Simulation summary

Tl3Y2PaS6 (C2/m) by r2SCAN+rVV10 => shortest Pa–S bond length 2.73 Å, shortest Y–S bond length 2.74 Å, shortest Tl–S bond length 3.29 Å
CsLiNp2Se4 (Cmcm) by r2SCAN+rVV10 => Bader partial charge averaged over Cs sites 0.78 e, Bader partial charge averaged over Li sites 0.87 e, Bader partial charge averaged over Np sites 1.79 e, Bader partial charge averaged over Se sites -1.31 e
orthorhombic MgIrAl$_2$ (Cmcm) by r²SCAN (remark: metallic, and in good metals electrons carry most of the heat) => bulk/shear modulus ratio 2.46, P-wave velocity V$_P$ 4.74 km s⁻¹, transverse speed of sound 2.43 km s⁻¹, mean acoustic wave velocity 2.73 km s⁻¹, Debye characteristic temperature 316 K, minimum lattice thermal conductivity κ$_{min}$ 0.81 W/(m·K)
double perovskite Sr$_2$MnUO$_6$ by r2SCAN+U => compression modulus 119 GPa
monoclinic Sc$_2$O(TeO$_3$)$_2$ (C2/c) by r2SCAN shifted to the HSE06 gap => zero-frequency electronic refractive index 1.99, ion-clamped dielectric constant 3.95, refractive index n (λ = 589 nm) 2.04, double refraction at long wavelengths 0.044, Δn at 589 nm 0.046, Abbe value 28
trigonal CePu$_2$O$_6$ (P$\bar{3}$m1) by r²SCAN => magnetization 0.78 T
hexagonal Ti$_2$CP (P6$_3$/mmc) by r²SCAN => reflectance at a wavelength of 450 nm 47 %, reflectance at a wavelength of 550 nm 47 %, reflectance at a wavelength of 633 nm 47 %, reflectance at a wavelength of 650 nm 46 %
monoclinic Ag$_2$CuCoO$_4$ (P2/m) by r2SCAN+U => Ag 4d orbital occupancy per atom 9.7, band center ε_4d − E$_{VBM}$ of occupied Ag states -3.77 eV, Cu 3d orbital occupancy per atom 9.0, band center ε_3d − E$_{VBM}$ of occupied Cu states -5.08 eV, Co 3d orbital occupancy per atom 7.1, band center ε_3d − E$_{VBM}$ of occupied Co states -2.52 eV
trigonal Nb$_3$Cr$_8$Al (P3m1) by r²SCAN => average Bader volume per Nb atom 14.8 Å³, average Bader volume per Cr atom 13.3 Å³, average Bader volume per Al atom 10.6 Å³
Cs3Cu2Br5 (Pnma) by r2SCAN+rVV10 => effective mass of electrons 0.37 mₑ
Zr3O (P6322) by r²SCAN => compression modulus 141 GPa
BiMgRh2O6 (R3) by r²SCAN => Bader partial charge averaged over Bi sites 2.09 e, Bader partial charge averaged over Mg sites 1.76 e, Bader partial charge averaged over Rh sites 1.41 e, Bader partial charge averaged over O sites -1.11 e
orthorhombic Li$_2$AsHS$_4$ (Pmn2$_1$) by r2SCAN + spin-orbit coupling => spin splitting ΔE$_{VB}$ 0.00 meV, spin splitting Δ$_{CB}$ 0.00 meV
Rb3Sn2Br4Cl3 (Imm2) by r2SCAN+rVV10 => enthalpy of formation -1.54 eV atom⁻¹
monoclinic C$_{10}$H$_{10}$N$_4$O (Cc) by r2SCAN+rVV10 => bulk/shear modulus ratio 3.57, P-wave velocity V$_P$ 3.73 km s⁻¹, transverse speed of sound 1.68 km s⁻¹, mean acoustic wave velocity 1.90 km s⁻¹, Debye characteristic temperature 268 K, minimum lattice thermal conductivity κ$_{min}$ 0.89 W/(m·K)
tetragonal Ca$_2$MnO$_4$ (I4/mmm) by r2SCAN+U => effective mass of electrons 0.43 mₑ